| Formula | Symmetry | System | Theory | Remark | Result |
|---|---|---|---|---|---|
| tetragonal O₃SrTi | - | Ir_{Ti}, charge 0, spin 1/2, about C1 symmetry, nucleus: Sr with 12 O at 2.65 to 2.87 Å, 3.38 Å from the atom with the most spin | DD-PBE0 on HSE06 geometries | some of the distortion may be the host's own; the sign means little, as η is near 1 | ⁸⁷Sr quadrupolar coupling constant CQ -5.64 MHz |
| A-La₂O₃ | - | F_{O}–Sr_{La} center, charge +1, spin 1/2, on the O site with 6 La at a mean 2.73 Å, about C1 symmetry, nucleus: Sr with 6 O at 2.38 to 2.83 Å and 1 F at 2.82 Å, part of the defect, 2.83 Å from the atom with the most spin | PBEsol on HSE06 geometries | a lower, rearranged state exists | ⁸⁷Sr quadrupolar coupling constant CQ 52.1 MHz; spin density integrated over the atom's Voronoi cell -0.001 electrons |
| β-Ga₂O₃ | #12 | Sr_{Ga}, charge 0, spin 1/2, on the Ga site with 6 O at a mean 2.00 Å, about C1 symmetry, nucleus: Sr with 7 O at 2.25 to 2.95 Å, part of the defect, 2.39 Å from the atom with the most spin | DD-PBE0 on HSE06 geometries | a lower, rearranged state exists | ⁸⁷Sr quadrupolar coupling constant CQ 81.0 MHz; spin density integrated over the atom's Voronoi cell 0.012 electrons |
| HfZrO4 | Pc | F on O's site next to Sr on Hf's site, polar orthorhombic phase, Hf and Zr in alternate (001) planes, charge 0, spin 1/2, on the O site with 2 Hf and 1 Zr at a mean 2.11 Å, about C1 symmetry, nucleus: Sr with 1 F at 2.25 Å and 7 O at 2.31 to 3.13 Å, part of the defect, 4.67 Å from the atom with the most spin | DD-PBE0 on HSE06 geometries | this charge is never the stable one; the defect's images may have set the spin's place | ⁸⁷Sr quadrupolar coupling constant CQ -21.5 MHz; spin density integrated over the atom's Voronoi cell 0.007 electrons |
| monoclinic HfO₂ | #14 | Sr_{Hf}–Ta_{Hf} center, charge 0, spin 1/2, about C1 symmetry, nucleus: Sr with 7 O at 2.32 to 2.47 Å, part of the defect, 2.37 Å from the atom with the most spin | DD-PBE0 on HSE06 geometries | the sign means little, as η is near 1 | ⁸⁷Sr quadrupolar coupling constant CQ 70.0 MHz |